trigonal Hf2InB3 [P-3m1]; r²SCAN; energy of formation -0.8 eV per atom
CsPd2Rh2O8 [P21/m]; r²SCAN; energy of formation -0.9 eV per atom
orthorhombic KCuSc2Se4 [Cmcm]; r²SCAN+rVV10; energy of formation -1.6 eV per atom
monoclinic ZrTe3 [P21/m]; r²SCAN+rVV10; energy of formation -0.8 eV per atom